Simulation summary

Calculations on Zr<sub>3</sub>Se<sub>2</sub> (I4/mmm) with BEEF-vdW yield an average volume per atom of 23 Å³ per atom.
Calculations on Pb<sub>2</sub>Se<sub>3</sub>S (R-3m) with hybrid DFT (HSE06) yield an average volume per atom of 29 Å³ per atom.